DFT results

Calculations on Mo-substituted SnO2 (P42/mnm, Sn-site dopant fraction x = 6.25%, N_Mo = 1.7×10²¹ cm⁻³) (periodically repeated neutral dopants, lattice constants fixed at the undoped r2SCAN values, no SOC) with TASK on r²SCAN geometries (remark: not checked against measurements; other states lie between the host-like edges) yield a theoretical gap between the doped cell's filled and empty bands (at the sampled k-points) of 0.337 eV. Calculations on Ge (Fd-3m) with Pb on 1.56% of the Ge sites (6.8×10²⁰ cm⁻³) (periodic array of neutral dopants, at the undoped r2SCAN lattice, no spin-orbit coupling, conduction band edge taken at L) with HSE06 on r²SCAN geometries (remark: not checked against measurements; other states lie between the host-like edges) yield a theoretical gap between the doped cell's filled and empty bands (at the sampled k-points) of 0.627 eV. Calculations on 3C-SiC (F-43m) with Sn on 1.56% of the C sites (7.6×10²⁰ cm⁻³) (periodic array of neutral dopants, at the undoped r2SCAN lattice, no spin-orbit coupling) with HSE06 on r²SCAN geometries (remark: not checked against measurements; other states lie between the host-like edges) yield a theoretical gap between the doped cell's filled and empty bands (at the sampled k-points) of 0.976 eV. With r²SCAN, we obtain for 4H-SiC (P63mc) with N on 1.56% of the Si sites (7.6×10²⁰ cm⁻³) (periodic array of neutral dopants, site beside 4 C (quasi-cubic), at the undoped r2SCAN lattice, site symmetry m, no spin-orbit coupling) (remark: not checked against measurements; another form is close in energy, and other methods may prefer it; other states lie between the host-like edges) a theoretical gap between the doped cell's filled and empty bands (at the sampled k-points) of 0.822 eV.